First-principles data

We ran r2SCAN on substitutional Re on the Si site (ReSi) in β-yttrium pyrosilicate (C2/m) (1 of 6 replaced) and found that its net spin moment of the cell is 1 μB and its largest spin moment on one atom is 0.509 μB.
We ran PBEsol+D3(BJ) on substitutional Cs on the Rb site (CsRb) in alpha-rubidium azide (I4/mcm) (1 of 8 replaced) and found that its calculated widest gap near the Fermi level is 4.209 eV and its calculated gap between filled and empty levels is 4.209 eV.
When the (110) surface of MoFe4 (I4/m) (18.0 Å film) is calculated with PBEsol, the surface energy is 3.21 J/m2.
When substitutional Co on the Mn site (CoMn) in Mn₂Fe₄PdNi₅ (P2/m) (1 of 4 replaced) is calculated with PET-OMat-S (machine-learned potential), the substitution energy is -0.05 eV.
We ran r2SCAN on Hf₂CrN₃(001) (Immm) (film thickness 18.4 Å) and found that its mean distance to the nearest neighbour is 2.155 Å, its distance between the film's outermost nuclei is 17.10 Å and its shortest distance between two atoms is 2.031 Å.
We ran SevenNet-0 (machine-learned potential) on substitutional Cu on the Hf site (CuHf) in hafnium orthosilicate (I4₁/amd) (1 of 8 replaced) (remark: doubtful) and found that its substitution energy is 13.02 eV.
We ran LMBJ on ordered MgSe₀.₂Te₀.₈ (I4̄m2) and found that its hole mass (harmonic mean over directions) is 0.643 m_e.
We ran SevenNet-l3i5 (machine-learned potential) on substitutional Ru on the Fe site (RuFe) in YFe₂Ge₂ (I4/mmm) (1 of 10 replaced) and found that its substitution energy is -0.50 eV.
We ran BEEF-vdW on Hg₃SSe₂(010) (Cc) (film thickness 19.3 Å) and found that its electron affinity is 5.48 eV.
We ran r2SCAN on AgZnTe₂(110) (I4̄2d) (film thickness 4.4 Å) and found that its surface energy is 0.31 J/m2.
When Ga₂AlAsSe₃ (Cm) is calculated with r2SCAN, the volume is 24.6 Å³/atom.
We ran PBEsol on a neutral vacancy on the Yb sublattice (VYb) in lanthanum ytterbium oxide (Pnma) (40-atom supercell) and found that its mean outward shift of the defect site's first shell of neighbours is 0.139 Å and its largest shift of a host atom is 0.355 Å.
We ran PET-OMat-S (machine-learned potential) on HfMnIr₂(110) (Fm3̄m) (film thickness 6.7 Å) and found that its surface energy is 1.81 J/m2.
We ran r2SCAN on Pt₃Ag₂ (C2/m) and found that its calculated band gap is 0.00 eV.
When substitutional Sb on the W site (SbW) in WAl₁₂ (Im3̄) (1 of 4 replaced) is calculated with r²SCAN+SOC (remark: doubtful: it includes the strain energy of another functional's geometry), the substitution energy is 3.58 eV.
We ran r2SCAN on Pt₂Au₂Cu₃(001) (P1̄) (film thickness 12.3 Å) and found that its work function is 5.13 eV.
When neutral antisite Te on the Se sublattice (TeSe) in ordered ZnSe₀.₂₅Te₀.₇₅ (P4̄3m) (32-atom supercell) is calculated with PBEsol, the calculated widest gap near the Fermi level is 1.125 eV and the calculated gap between filled and empty levels is 1.125 eV.
When the (110) surface of HfSeTe (F-43m) (11.0 Å film) is calculated with r2SCAN, the calculated band gap is 0.25 eV.
When substitutional Pb on the Sb site (PbSb) in CdSb₂ (I4₁22) (1 of 16 replaced) is calculated with PBEsol, the substitution energy is 0.81 eV.
When a sheet of InGeS3 (P-31m) (2 layers) is calculated with r²SCAN+D3(BJ)-ATM, the ionization potential is 6.49 eV.
We ran PET-OMat-S (machine-learned potential) on VRu₃Ge₂ (P4/mmm) (remark: without LO-TO splitting) and found that its highest zone-center phonon is 284 cm-1.
We ran r2SCAN on Sr₂GaNbO₆(100) (I4/m) (film thickness 8.3 Å) and found that its ionization potential is 6.03 eV.
When the neutral H interstitial (Hᵢ) in In₅Sn₂ (C2/m) (28-atom supercell) is calculated with r²SCAN+SOC, the density of states within about 0.4 eV of the Fermi level is 0.446 states/eV per atom.
When Au₅AgZn₄ (P4/mmm) is calculated with r²SCAN+SOC (remark: doubtful: it includes the strain energy of another functional's geometry), the formation energy is -0.20 eV/atom.
When Mg5Rh6Bi (Cmmm) is calculated with PET-OMAD-S (machine-learned potential), the shear modulus (Hill average) is 68.71 GPa, the Young's modulus (Hill average) is 174.8 GPa, the Poisson's ratio (Hill average) is 0.272, the longitudinal speed of sound in a polycrystal is 5.044 km/s, the transverse speed of sound in a polycrystal is 2.822 km/s and the elastic Debye temperature is 377.5 K.
We ran HSE06+D3(BJ) on a 2D sheet of ordered InTe₀.₂₅Se₀.₃₇₅S₀.₃₇₅ (Cm) (number of layers: 2) (remark: doubtful) and found that its ionization potential is 5.77 eV.
When HfZr₂PdNiCuAl₃ (Pm) is calculated with PBEsol, the density of states within about 0.4 eV of the Fermi level is 0.615 states/eV per atom and the energy of mixing from Zr3PdNiCuAl3 and Hf3PdNiCuAl3 in the P-6 structure is -0.586 meV/atom.
We ran LDA (VWN) on La₆HfSc₂ (Immm) and found that its density of states within about 0.4 eV of the Fermi level is 1.651 states/eV per atom.
When MoMn₂Al (P4/mmm) is calculated with PET-OMat-S (machine-learned potential), the lowest optical phonon at the zone centre (negative if imaginary) is 139.1 cm⁻¹.
We ran WC on substitutional Ge on the Al site (GeAl) (site 1 of 2) in RhNiAl₂ (P4/mmm) (1 of 12 replaced) and found that its density of states within about 0.4 eV of the Fermi level is 0.498 states/eV per atom.
In experiments on undoped MgTe (β, wurtzite, P63mc), the band gap is 3.49 eV (direct). We ran M08-HX on substitutional vanadium on the Mg site in wurtzite magnesium telluride (1 of 18 replaced) (remark: doubtful) and found that its calculated widest gap near the Fermi level is 4.876 eV and its calculated gap between filled and empty levels is 4.876 eV.
We ran rev-vdW-DF2 on a neutral Se interstitial in TaW3SSe7 (Pm) (24-atom cell) (remark: doubtful: the cells may differ in a second way, such as a distortion that only some of them made, so their differences needn't come from the stated change) and found that its density of states within about 0.4 eV of the Fermi level is 0.251 states/eV per atom.